Computed values

Crystal & Case & Functional & Remark & Barrier height for the reverse reaction [eV] \\
\hline
Ga dangling bond back-bonded to three N atoms near the interface of SiO$_{2}$ on the polar faces of GaN & 0.7 Å into the GaN from interface 1, the Ga face, (0001), of GaN against SiO2, total charge 0, reaction: among the atoms of Ga-H + H′2, a step that breaks Ga-O, Ga-H and H-H and forms Ga-H and H-H & HISS & one path at one site in one model; a more direct path may be much lower; the products have a lower arrangement; not checked against measurements & 0.43 \\